[HISS] interstitial hydrogen near the interface between amorphous Al2O3 and the underlying amorphous In3GaZn2O8, 3.2 Å into the amorphous Al2O3 from interface 1, bonded to 1 O at charge +1, bonded to 2 Al + 1 Zn at charge -1 (remark: one site in one model; one charge is only metastable; the same calculation in HSE06 missed its lab check): (+1/0) charge transition level above the a-In3GaZn2O8 VBM = 5.98 eV
[HISS] interstitial hydrogen near the interface between amorphous HfO2 and the underlying amorphous In3GaZn2O8, 6.2 Å into the amorphous HfO2 from interface 2, bonded to 1 O at charge +1, bonded to 3 Hf at charge -1 (remark: one site in one model; one charge is only metastable; the H stays a proton, with its electrons on the stack's own atoms; a charge may be bound only by the small cell; the same calculation in HSE06 missed its lab check): (+1/0) charge transition level above the a-In3GaZn2O8 VBM = 6.62 eV